First-principles data

## amorphous SiO₂ surface with OSiMe3 and OH coverages of 2.1 and 2.1 nm⁻², respectively, etch step (*O)3Si(OH) + HF(g) → (*O)2SiF(OH) + *OH (HF breaking the Si-O back bond), Si center with Si-O distances of 1.60, 1.61, 1.62 and 1.65 Å before reaction, 1.60 Å bond cleaved, 1.45 nm² simulation cell
r2SCAN+rVV10 results
remark: one patch of a glass that a learned potential made; one site of one small amorphous model; charges from the smooth valence density
Bader charge of the reacting Si atom at the transition state: 3.24 e
Bader charge of the reacting O atom at the transition state: -1.56 e
Bader charge of the reacting F atom at the transition state: -0.80 e
Bader charge of the reacting H atom at the transition state: 0.69 e